α-GaN, defect pair of a Be-for-Ga substitution and an Al-for-Ga substitution (Be<sub>Ga</sub>–Al<sub>Ga</sub>), charge 0, spin 1/2, about Cs symmetry, nucleus: Ga with 4 N at 1.93 to 1.95 Å, 1.94 Å from the atom with the most spin, mean of 2 alike by HSE => quadrupole coupling eQVzz/h of ⁶⁹Ga 14.5 MHz, field-gradient asymmetry η 0.16, net spin on the atom (in its Voronoi cell) -0.006 electrons, net s spin on the atom (in its PAW sphere) -0.005 electrons, net p spin on the atom (in its PAW sphere) -0.011 electrons, net d spin on the atom (in its PAW sphere) 0.008 electrons